We ran a learned potential, on slabs that it relaxed and DFT didn't on NdMg2Ni [Cmcm] and found that its weighted surface energy ⟨γ⟩ from the Wulff construction (slabs optimised with an ML potential, not with DFT) is 1.13 J/m^2, its area fraction of the dominant facet family in the Wulff shape (MLIP-relaxed slabs, no DFT relaxation) is 24 %, its flatness of the equilibrium crystal shape from slabs relaxed with a machine-learning potential rather than DFT is 1.04, its Wulff shape elongation (MLIP-relaxed slabs, no DFT relaxation) is 1 and its Wulff shape sphericity (MLIP-relaxed slabs, no DFT relaxation) is 0.97. When Sn2O3 (tin sesquioxide) [P42/m, tetragonal] is calculated with r²SCAN, the magnetic moment is 0.00 μB per atom. When zinc-blende MgSe [F-43m] is calculated with HSE06, the computed minimum direct energy gap is 3.67 eV. Experimentally, MgSe (F-43m) has a band gap of 4.05 eV (zinc blende, 300 K). When SrAuSn3 [I4mm, tetragonal] is calculated with GGA-PBE, the heat of formation is -0.43 eV per atom. We ran r2SCAN+rVV10 on the (001) facet of Na2Mg2Hf6Tc5 [I4/mmm, tetragonal] and found that its surface energy σ is 0.31 J/m^2. We ran r2SCAN+rVV10 on CsSi3P3 [P2/m, monoclinic] and found that its density ρ is 2.78 g/cm³ and its atomisation energy per atom is 4.07 eV per atom. We ran our DFT code (PBEsol) on the GaN(10−10) surface with an additional 1 O and 3 H (configuration 216417) and found that its net change in energy since the start is -0.21 eV. When the (111) facet of TmIn3 [Pm-3m, cubic] is calculated with RPBE, the Ead of H using RPBE is 0.15 eV, the Ead of N using RPBE is 0.37 eV and the RPBE adsorption energy of H relative to that of N is -0.22 eV. We ran r2SCAN+U on PbNiMnO6 [P312, trigonal] and found that its computed minimum direct energy gap is 0.97 eV. When cubic CaSiO3 perovskite [Pm-3m] is calculated with r²SCAN, the density ρ is 4.24 g/cm³, the E_hull (compound itself excluded from the hull) is 195 meV atom⁻¹ and the atomisation energy per atom is 6.14 eV per atom. Experiment gives it a density of 4.23 g/cm³ (perovskite, 298 K). When the (01-12) facet of CaSiF6 (calcium fluorosilicate) [R-3, rhombohedral] is calculated with HSE06, with the vacuum from r2SCAN+rVV10, the IP_HSE06 is 11.16 eV and the electron affinity χ of the lowest-energy surface calculated with HSE06 is 0.93 eV. When Hg2CdZnS4 [P-4m2, tetragonal] is calculated with HSE06, the computed band-gap energy is 1.01 eV. When the (111) facet of L12 Pt3Sn is calculated with RPBE, the Ead of H using RPBE is -0.53 eV, the Ead of S using RPBE is -1.14 eV and the RPBE adsorption energy of H relative to that of S is 0.61 eV. We ran r²SCAN on CaPd7Sb [P4/mmm, tetragonal] and found that its heat of formation is -0.40 eV per atom. We ran VASP (PBE) on CN/3C-SiC(111) (C face, ε = +1%) (remark: counted from the hydrogen-terminated face) and found that its change in surface stress is -2.64 N/m. We ran r²SCAN on the (10-10) facet of Sc2O2Se [P63/mmc, hexagonal] and found that its electron affinity χ at the slab's level of theory is 3.89 eV and its ionization energy calculated with the slab's functional is 5.38 eV.